Mo3N2 in No. 166 by DFT-r2SCAN (remark: without scattering by electrons; metallic, and in good metals electrons carry most of the heat; the lattice part leaves out scattering by electrons, so may be too high) -> lattice thermal conductivity along a at 300 K by the Boltzmann equation in r2SCAN 25.82 W/(m K), lattice thermal conductivity along b at 300 K by the Boltzmann equation in r2SCAN 25.82 W/(m K), lattice thermal conductivity along c at 300 K by the Boltzmann equation in r2SCAN 17.41 W/(m K), mean lattice thermal conductivity with one isotope of each element at 300 K by the Boltzmann equation in r2SCAN 27.86 W/(m K), lattice thermal conductivity in its best direction at 300 K by the Boltzmann equation in r2SCAN 25.82 W/(m K)
Nb6RhPd in No. 200, (110) surface plane by DFT-r2SCAN -> surface energy 2.68 J/m2
Cu2SiO3 in No. 36 by HSE06 with spin-orbit coupling where it matters, over all directions -> electron effective mass 0.72 m_e
Ca2YNbO6 in No. 14 by DFT-HSE06 -> calculated least direct gap 5.11 eV